Compound & Symmetry & Method & Volume per atom [A^3/atom] \\
\hline
ZrNi₄Cu & No. 216 & DFT (r2SCAN) & 12 \\
Hf5Nb4C6 & C2/m & DFT (r2SCAN) & 14 \\
K2CN2 & C2/m & DFT (r2SCAN) & 18 \\
Ba3NiO4 & Cmcm & DFT (r2SCAN) & 19 \\